| formula | system | method | remark | result |
|---|---|---|---|---|
| a-SiO2 (4.1 OH/nm²) | reaction O-[C3H9Si]* + SiH2I2 → O-SiH2I* + [C3H9Si]I at a full inhibitor layer of (dimethylamino)trimethylsilane (bound by SiMe3(NMe2) + H* → SiC3H9* + C2H7N; 2.8 per nm²), less one molecule per cell,, slab cell with a surface area of 1.45 nm² | optB88-vdW//r²SCAN+rVV10 | not checked against measurements; one patch of a glass that a learned potential made; the slab has a lower form | TS energy relative to separated reactants 1.63 eV; activation barrier from the adsorbed state 2.31 eV; E(adsorbed products) − E(separated reactants) -0.27 eV; energy of the separated products relative to the separated reactants 0.14 eV |
| bare (100) face of copper | bis(ethylcyclopentadienyl)ruthenium adsorbed on a full inhibitor layer of butanethiol (bound by BuSH → C4H9S* + ½ H2; 5.9 per nm²), slab cell with a surface area of 1.01 nm² | optB88-vdW//r²SCAN+rVV10 | not checked against measurements; crowded by its periodic images | energy of molecular adsorption, with negative values meaning bound -0.95 eV |